amorphous HfO2 with 6.7 OH per nm², carrying the product of O-H* + Ru(C6H6)(chd) → O-Ru(C6H6)(chd·H)*, reaction Ru(C6H6)(chd·H)* + H2 → RuH(C6H6)* + chd·H2, 1.19 nm² cell, gas at 10 Pa by transition-state theory on HSE06-D3(BJ)//r2SCAN+rVV10 (remark: not checked against measurements; a lower path may exist; one patch of a glass that a learned potential made; other bonds change too) → log10(net TOF / s⁻¹) at 150 °C, without competing reactions -3.4, log10(net TOF / s⁻¹) at 250 °C, without competing reactions -2.1, log10(net TOF / s⁻¹) at 350 °C, without competing reactions -1.2, log10(net TOF / s⁻¹) at 450 °C, without competing reactions -0.6